Hg2Zn4S3Se3 in P1, Cl substituting for S (site 2 of 3), 1 in 6 | HSE06 | energy of substitution: 0.8 eV
Hf2Ge in I4/mcm, Sc-for-Hf substitution (Sc_Hf), site fraction 1/16 | r2SCAN | energy of substitution: 0.3 eV
Si4CGe3 in P-4m2, P-for-Ge substitution (P_Ge) (site 1 of 2), site fraction 1/12 | PBEsol | energy of substitution: -0.5 eV
In5GaTe4Se2 in P3m1, Pb-for-In substitution (Pb_In) (site 4 of 5), site fraction 1/15 | mBEEF (remark: doubtful: it includes the strain energy of another functional's geometry) | energy of substitution: 0.0 eV